Computed values

At the HSE06 level, a P-on-O substitution in Ba<sub>2</sub>LaTaO<sub>6</sub> (#148) (substituted fraction x = 1/18) (remark: doubtful: the run may have ended in a false, metastable or unconverged electronic or spin state) shows a theoretical widest gap near the Fermi level of 1.426 eV, a theoretical gap between filled and empty levels of 0.000 eV, a net spin moment of the cell of 0.500 μB and a largest spin moment on one atom of 0.264 μB.
According to PET-OMat-S (machine-learned potential), neutral S on the Te site (site 1 of 2) in ordered PdTeSe<sub>0.5</sub>S<sub>0.5</sub> (#4) (24-atom cell, chemical potentials of the pure elements) (remark: doubtful: it includes the strain energy of another functional's geometry) has a defect formation energy of -0.34 eV.
According to r2SCAN, Hf<sub>5</sub>ZrCO<sub>2</sub> (#8) has a density of states within about 0.4 eV of the Fermi level of 0.654 states/eV per atom, a shear modulus (Hill average) of 82.01 GPa, a Young's modulus (Hill average) of 213.2 GPa, an energy of mixing from Zr6CO2 and Hf6CO2 in the P-31m structure of 0.137 meV/atom, a Poisson's ratio (Hill average) of 0.300 and a longitudinal speed of sound in a polycrystal of 4.870 km/s.
According to r2SCAN, a Ga-on-Tl substitution (site 1 of 2) in FrTlCl<sub>3</sub> (#225) (substituted fraction x = 1/8) has a theoretical widest gap near the Fermi level of 1.143 eV and a theoretical gap between filled and empty levels of 1.143 eV.
At the optB88-vdW level, a Si-on-C substitution (next to 3 Ta and 3 V) in HfTaVC<sub>2</sub> (#160) (substituted fraction x = 1/14) (remark: doubtful: it includes the strain energy of another functional's geometry) shows a substitution energy of 3.12 eV.
At the PBEsol level, the (110) surface of In3NP2 (Cmc21) (3.8 Å film) shows an ionization potential of 5.52 eV.
At the r2SCAN level, the (001) surface of HfTa4C5 (I4/mmm) (11.2 Å film) shows a density of states within about 0.2 eV of the Fermi level of 0.424 states/eV per atom.
According to rev-vdW-DF2, the (010) surface of Zr3MoC2N2 (Cm) (8.0 Å film) (remark: doubtful: it includes the strain energy of another functional's geometry) has a surface energy of 2.94 J/m².